DFT results

Formula; System; Method; Remark; 0 K thermochemical threshold energy [eV]
gas-phase dissociative electron attachment e⁻ + PH2(hmds) → PH(hmds) + H⁻; hmds: bis(trimethylsilyl)amido; PBE0-D3(BJ)//ωB97X-D3(BJ); not checked against measurements; 2.45
gas-phase ion-pair formation e⁻ + PdCl2(tmeda) → PdCl2⁻ + tmeda⁺ + e⁻; tmeda: tetramethylethylenediamine; B2GP-PLYP-D3(BJ)//ωB97X-D3(BJ); not checked against measurements; 6.36